DFT results

When ordered Cd$_{0.5}$Hg$_{0.5}$S (space group P3m1, #156) is calculated with MACE-MPA-0 (machine-learned potential), the formation energy is -0.39 eV per atom.
When ordered Ge$_{0.75}$Si$_{0.25}$ (space group P3m1, #156) is calculated with PET-MAD-S 1.6 (machine-learned potential), the volume is 22.1 Å³ per atom.